| Formula | Symmetry | Case | Method | Remark | Result |
|---|---|---|---|---|---|
| AgRh<sub>3</sub>Pt<sub>5</sub> | Fmm2 | - | r²SCAN | - | density of states within about 0.4 eV of the Fermi level 1.529 states/eV per atom |
| Sr<sub>3</sub>Zn<sub>2</sub>Sn<sub>2</sub> | Immm | - | HSE06 | - | density of states within about 0.4 eV of the Fermi level 0.361 states/eV per atom |
| Co<sub>2</sub>Al<sub>5</sub> | P6<sub>3</sub>/mmc | Sn atom occupying an Al lattice site (next to 10 Al and 3 Co), 1 out of 20 | r2SCAN+rVV10 | - | density of states within about 0.4 eV of the Fermi level 0.262 states/eV per atom |
| Hf<sub>2</sub>PdH<sub>2</sub> | I4/mmm | neutral Hf vacancy, 25 atoms/cell | r2SCAN+D3(BJ)+SOC | - | density of states within about 0.4 eV of the Fermi level 0.491 states/eV per atom |
| Nb<sub>3</sub>CrAl<sub>2</sub>C<sub>2</sub> | P3m1 | - | GGA-PBEsol | - | density of states within about 0.4 eV of the Fermi level 0.479 states/eV per atom |
| YZn<sub>6</sub>Ga<sub>2</sub> | P4/mmm | Ca atom occupying an Y lattice site, 1 out of 4 | r2SCAN+SOC | - | density of states within about 0.4 eV of the Fermi level 0.220 states/eV per atom |
| dizirconium silicide (Zr<sub>2</sub>Si) | I4/mcm | Na atom occupying a Si lattice site, dopant: Na, 25% | HSE06 | - | density of states within about 0.4 eV of the Fermi level 0.441 states/eV per atom |
| FeZnSn<sub>2</sub>O<sub>6</sub> | R3 | Ga atom occupying a Fe lattice site, 1 out of 4 | r2SCAN+rVV10 | doubtful: the cells may differ in a second way, such as a distortion that only some of them made, so their differences needn't come from the stated change | density of states within about 0.4 eV of the Fermi level 0.076 states/eV per atom; spin polarisation near the Fermi level -53.66 %; net spin moment of the cell 11.94 μB; largest spin moment on one atom 3.497 μB |
| hafnium disilicide (HfSi<sub>2</sub>) | P2<sub>1</sub>/m | - | vdW-DF2 | - | density of states within about 0.4 eV of the Fermi level 0.315 states/eV per atom |
| TiMnCu4In2 | P4/mmm | V substituting for Mn, 1 in 4 | GGA-PBEsol | - | density of states within about 0.4 eV of the Fermi level 0.473 states/eV per atom; spin polarisation near the Fermi level 16.78 %; net spin moment of the cell 13.84 μB; largest spin moment on one atom 3.719 μB |
| TiMoPd6 | Pmm2 | neutral Ti vacancy, 32-atom cell | r²SCAN | - | density of states within about 0.4 eV of the Fermi level 0.678 states/eV per atom |
| Ca2Zn4InGa3 | P-4m2 | Sn substituting for In, 1 in 4 | r2SCAN+D3(BJ) | - | density of states within about 0.4 eV of the Fermi level 0.300 states/eV per atom |